LDA predicts that YZn2In (space group Cmcm) (on the lattice of YZn2Al) has an electronic DOS in a window of about ±0.2 eV centered on the Fermi energy of 0.319 states/eV per atom.